First-principles data

Li on Ga's site in wurtzite GaN [P63mc] (net spin 3 μB at charge +1 and 2 μB at charge 0) was studied in DFT-HSE06 (remark: the same atoms are lower as another defect; the spin is unsure; such energies were too low in their lab check), where its vertical photoluminescence energy for electron capture at charge +1 equals 2.63 eV and its vertical optical ionization energy, hole to the valence band, initial charge state +1 equals 0.58 eV.
Within HISS, the P_{O} defect in monoclinic hafnia (on the O site with 3 Hf neighbours at a mean 2.08 Å, net spin 0 μB at charge +1 and 1 μB at charge 0) (remark: it has rearranged away from the named sites; a lower electronic state was found; one charge is never the lowest (negative U); the host also self-traps holes; such values missed their lab check) is found to have a vertical emission energy for radiative capture of a hole by the defect in charge state 0 of 1.92 eV and a vertical optical ionization energy, hole to the valence band, initial charge state +1 of 6.27 eV.